First-principles data

formula; space group; method; remark; direct optical absorption onset E_onset at 1 μm⁻¹ [eV]; calculated offset of the absorption onset above the band gap [eV]; direct optical absorption onset E_onset at 10 μm⁻¹ [eV]; direct optical absorption coefficient α at λ = 589 nm [per μm]; ideal PCE at 0.5 μm absorber thickness (direct transitions only) [%]
FrVCl3; No. 194; r²SCAN+U+rVV10 shifted to the HSE06 gap; -; 4.57; 0.20; 5.31; 0.00; 0.0
BiGaZrO5; No. 15; r²SCAN shifted to the HSE06 gap with spin–orbit coupling; -; 3.20; 0.44; 3.50; 0.00; 3.5
KYP4O12; No. 4; r²SCAN shifted to the HSE06 gap; -; 8.11; 0.67; 8.67; 0.00; 0.0
Na3NdY2S6; No. 12; r²SCAN shifted to the HSE06 gap; 4f levels left out; 3.92; 0.72; 4.00; 0.00; 0.2
CsIn2PuBr6; P1; r²SCAN+rVV10 shifted to the HSE06 gap; -; 2.92; 0.19; 5.06; 0.00; 3.5
TlHSeO4; No. 11; r²SCAN shifted to the HSE06 gap; -; 5.16; 0.06; 5.50; 0.00; 0.0
K4Mn3F12; No. 141; r²SCAN+U shifted to the HSE06 gap; -; 3.09; 0.16; 3.27; 0.00; 2.5
K2Zn3F8; No. 12; r²SCAN shifted to the HSE06 gap; -; 7.59; 0.90; 8.54; 0.00; 0.0
C14H11LiO4; No. 2; r²SCAN+rVV10 shifted to the HSE06 gap; -; 4.47; 0.03; 4.68; 0.00; 0.0
C2H5BrN6PbS; No. 14; r²SCAN shifted to the HSE06 gap with spin–orbit coupling; -; 3.74; 0.02; 3.85; 0.00; 0.4
MnFe3(PO4)4; No. 7; r²SCAN+U shifted to the HSE06 gap; -; 3.41; 0.02; 4.29; 0.00; 1.1
Na4CdGe2Se6; No. 5; r²SCAN shifted to the HSE06 gap; -; 2.93; 0.05; 3.23; 0.00; 5.4
SrYPuO6; No. 163; r²SCAN shifted to the HSE06 gap; -; 3.35; 0.11; 3.67; 0.00; 1.9
InCrF5; No. 71; r²SCAN+U shifted to the HSE06 gap; -; 4.52; 1.29; 7.05; 0.00; 0.7
BaSrDyNbO6; No. 2; r²SCAN shifted to the HSE06 gap; 4f levels left out; 4.87; 0.16; 5.04; 0.00; 0.0
KBiSn2F8; No. 10; r²SCAN+rVV10 shifted to the HSE06 gap; -; 4.15; 0.10; 4.48; 0.00; 0.0
C20H16N2O; No. 2; r²SCAN+rVV10 shifted to the HSE06 gap; -; 3.85; 0.05; 4.15; 0.00; 0.2
CsK2Sr2Cl7; No. 12; r²SCAN+rVV10 shifted to the HSE06 gap; -; 6.20; 0.22; 7.32; 0.00; 0.0
TlErCr2O8; No. 164; r²SCAN shifted to the HSE06 gap; 4f levels left out; 4.10; 0.25; 4.18; 0.00; 0.0
C8H18Cl2Cu2S2; No. 14; r²SCAN+rVV10 shifted to the HSE06 gap; -; 4.80; 0.07; 5.15; 0.00; 0.0
Cs2KMnF6; I4/mmm; r²SCAN+U shifted to the HSE06 gap; -; 5.97; 2.39; 6.96; 0.00; 0.3
PbMgIn2Br6; No. 146; r²SCAN+rVV10 shifted to the HSE06 gap; -; 3.59; 0.12; 3.94; 0.00; 0.9
RbBiCu2F8; No. 97; r²SCAN shifted to the HSE06 gap; -; 4.93; 0.21; 4.94; 0.00; 0.0
LiCd2GaS4; No. 121; r²SCAN shifted to the HSE06 gap; -; 3.11; 0.03; 4.05; 0.00; 3.4